At the r2SCAN+rVV10//rev-vdW-DF2 level, the H-transfer step N2H4(ad) + hfac(ad) → NH2NH(ad) + hfacH(ad) on the (0001) facet of Ru (Hhfac: hexafluoroacetylacetone (enol), hfac: hexafluoroacetylacetonate) (remark: not checked against measurements) shows a reaction energy (each species adsorbed separately) of -0.26 eV.

At the RPBE//r2SCAN+rVV10 level, the etch step *MoOCl2 + *Cl → MoOCl3(g) (the Mo is an adatom, and takes Cl from the terrace) on Cl-covered Mo(110) (3.6 Cl atoms per nm² on the terrace) (1.12 nm² cell) (remark: not checked against measurements; a structure isn't fully relaxed) shows a reaction energy (to the adsorbed product in its lowest form found) of 0.35 eV.